- low-density amorphous structure of InGaZnO₄ at 5.24 grams per cubic centimetre, O atom (bonded to 2 In, 1 Ga and 1 Zn; 3.96 Å from the defect) at interstitial H (charge +1; as a hydroxyl; nearest metals Zn at 2.4 Å, In at 2.5 Å, In at 2.7 Å, In at 2.7 Å and Zn at 3.6 Å): r2SCAN (remark: such values missed their lab check; a learned potential made the glass) ¹⁷O C_Q 2.43 MHz, EFG tensor asymmetry 0.84